Computed values

At the TASK on r2SCAN geometries level, BAs (F-43m) at 6.25% Ge occupancy of the As site (2.3×10²¹ Ge atoms per cm³) (non-SOC calculation, ordered array of neutral impurities, host at its undoped r2SCAN lattice constants) (remark: not checked against measurements) shows a no. of itinerant holes per dopant atom of 1.

According to r2SCAN+rVV10 on rescaled rev-vdW-DF2 geometries, subsurface interstitial C under the Mo(111) surface (1.9 C atoms/nm², most stable site up to 2.15 Å deep) (remark: the same calculation in rev-vdW-DF2 missed its lab check on pure metals) has a C absorption energy relative to CH₄(g) − 2 H₂(g) (negative if exothermic) of 2.29 eV and an energy with respect to surface-adsorbed C of 0.96 eV.

At the optB88-vdW//rev-vdW-DF2 level, Al(C₂H₅)₃ adsorbed on the CH₃O-precovered Al-terminated Al₃Ta(110) surface (8.6 CH₃O/nm²) (surface cell area 1.4 nm²) (remark: the same calculation in rev-vdW-DF2 missed its lab check on clean surfaces; the layer has a lower arrangement that the search missed) shows an adsorption energy E_ads (negative = bound) of -0.86 eV.

At the optB88-vdW//rev-vdW-DF2 level, SiH₂Cl adsorbed on the PF₃-precovered Si-terminated CoSi₂(111) surface (1.8 PF₃/nm²) (surface cell area 1.12 nm²) (remark: the same calculation in rev-vdW-DF2 missed its lab check on clean surfaces) shows a formation energy relative to SiH₄(g), HCl(g) and H₂(g) of -1.68 eV and an adsorption energy difference from the bare surface (positive if weaker) of 0.04 eV.

According to rev-vdW-DF2, the reaction Al(CH₃)₂ClF* → Al(CH₃)₂F* + Cl* on Al-terminated D023-ZrAl₃(110) (remark: this method missed its lab check; the barrier may be too low, as DFT didn't follow the whole path) has an ETS − EIS, with the adsorbed reactant as initial state of 0.50 eV.

According to r²SCAN, an In atom (neighbours O at 2.16, 2.20, 2.21, 2.24, 2.32 and 2.34 Å; nearest metal Ga at 3.06 Å; 2.68 Å from the defect) at an O vacancy with one H 3.7 Å away (charge 0; as H on metal; the missing O was bonded to 1 In and 2 Ga; the metals nearest to the vacant site are In at 1.7 Å, Ga at 1.8 Å, In at 2.7 Å, Ga at 2.8 Å and Ga at 3.2 Å) in amorphous mixed oxide of indium, gallium and zinc in the atomic proportions 1:2:1 (remark: a learned potential made the glass; it may ionize in a larger cell; this form is never the stable one in HSE06) has a s-projected atomic spin population (PAW sphere) of 0.005 electrons, a p-projected spin density integrated over the atomic PAW sphere of 0.000 electrons and a spin-up minus spin-down d occupation in the atom's PAW sphere of 0.000 electrons.

At the r2SCAN+rVV10 on rev-vdW-DF2 geometries level, an ordered monolayer of the thiol C10H5F17S (R-SH → RS* + H*, R = 1H,1H,2H,2H-perfluorodecyl, H* on a surface anion) on bare (100)-oriented MgO surface (molecular coverage 3.79 nm⁻², 2 per periodic cell) (remark: this kind of calculation missed its lab check; such changes were mostly too negative; protons moved, so the layer isn't quite the equation's product) shows a coating-induced vacuum level shift without band bending of 2.14 eV.

According to BEEF-vdW on rev-vdW-DF2 geometries, an ordered monolayer of the phosphonic acid C6H2F5O3P (R-PO(OH)2 → RPO3H* + H*, R = pentafluorophenyl, H* on a surface anion) on clean (1̄11) surface of monoclinic ZrO₂ (molecular coverage 2.25 nm⁻², 1 per periodic cell) (remark: this kind of calculation missed its lab check; such changes were mostly too negative; protons moved, so the layer isn't quite the equation's product) has a coating-induced vacuum level shift without band bending of 0.28 eV.